Computed values

At the mBEEF level, ordered Ga₀.₅Al₀.₅Sb (I-42d, no. 122) shows a hole effective mass mh* harmonically averaged over directions of 0.138 m₀ and an energy difference ΔE with respect to the P-4m2 phase of -1.96 meV atom⁻¹. According to WC, CaPb₂S₃ (P-3m1, no. 164) has a hole effective mass mh* harmonically averaged over directions of 0.254 m₀. According to r²SCAN, AgAlSnS4 (I-4) has a hole effective mass mh* harmonically averaged over directions of 1.790 m₀ and a frequency of the highest optical mode at Γ in the computed cell of 446.7 cm⁻¹. At the r²SCAN level, In₂BaP₂ (R-3m, no. 166) shows a hole effective mass mh* harmonically averaged over directions of 0.116 m₀. According to rev-vdW-DF2, Li₃PSe₃S (Cm, no. 8) has a hole effective mass mh* harmonically averaged over directions of 0.994 m₀. According to MS-B86bl, InHgCsI₆ (P312, no. 149) (remark: doubtful) has a hole effective mass mh* harmonically averaged over directions of 4.699 m₀. According to SCAN+rVV10, Sn₂Ge₂SSe₃ (R3m, no. 160) (remark: doubtful: the gap is so narrow that the bands may be inverted) has a hole effective mass mh* harmonically averaged over directions of 0.343 m₀. At the r²SCAN level, KGaGeSe4 (I-4) (remark: doubtful) shows a hole effective mass mh* harmonically averaged over directions of 1.672 m₀. According to HLE16, Al₂In₅P₇ (R3m, no. 160) has a hole effective mass mh* harmonically averaged over directions of 0.307 m₀. At the r²SCAN level, GaIn₂NaI₄ (P2/m, no. 10) shows a hole effective mass mh* harmonically averaged over directions of 0.263 m₀. At the PBEsol level, Ca₃AlGa₂Si₂NbO₁₄ (C2, no. 5) (remark: doubtful) shows a hole effective mass mh* harmonically averaged over directions of 3.413 m₀. According to PBEsol, Sr₂SH₂ (P-3m1, no. 164) has a hole effective mass mh* harmonically averaged over directions of 0.530 m₀, a Voigt–Reuss–Hill shear modulus of 28.78 GPa, a Hill Young's modulus EH of 71.13 GPa, a c11 of 79.67 GPa and a c12 of 23.49 GPa. According to r²SCAN, Ba₂BO₃Br (P-3m1, no. 164) has a hole effective mass mh* harmonically averaged over directions of 1.760 m₀. According to r²SCAN+D3(BJ), calcium pyroantimonate (C2/m, no. 12) (remark: doubtful) has a hole effective mass mh* harmonically averaged over directions of 2.388 m₀. At the TASK level, Zn₂Cd₂Mg₂Te₅S (C2, no. 5) shows a hole effective mass mh* harmonically averaged over directions of 0.431 m₀. According to r²SCAN+D3(BJ), MoRe₂S₅Se (Cm, no. 8) has a hole effective mass mh* harmonically averaged over directions of 1.608 m₀. According to LDA, Rb₂SiH₆ (Fm-3m, no. 225) has a hole effective mass mh* harmonically averaged over directions of 1.075 m₀, a Voigt–Reuss–Hill shear modulus of 12.45 GPa, a Hill Young's modulus EH of 31.93 GPa, a c11 of 39.16 GPa and a c12 of 17.06 GPa. According to r²SCAN, Sn5SSe2Te2 (R3m) (remark: doubtful: the gap is so narrow that the bands may be inverted) has a hole effective mass mh* harmonically averaged over directions of 0.191 m₀. According to LDA, Mg₂HgBeS₄ (R3m, no. 160) has a hole effective mass mh* harmonically averaged over directions of 0.474 m₀. According to r²SCAN, Sc₂CdO₄ (P-42m, no. 111) has a hole effective mass mh* harmonically averaged over directions of 1.920 m₀. At the PBEsol level, AgLaSr₂F₈ (I4/mmm, no. 139) (remark: doubtful) shows a hole effective mass mh* harmonically averaged over directions of 6.468 m₀. At the r²SCAN+rVV10 level, BiGa₂Rh₄V₄Sb (I-4, no. 82) (remark: doubtful) shows a hole effective mass mh* harmonically averaged over directions of 0.791 m₀. According to r²SCAN, Zn₇S₃SeTe₃ (R3m, no. 160) has a hole effective mass mh* harmonically averaged over directions of 0.311 m₀. At the r²SCAN level, RhNbGe (F-43m, no. 216) shows a hole effective mass mh* harmonically averaged over directions of 0.427 m₀.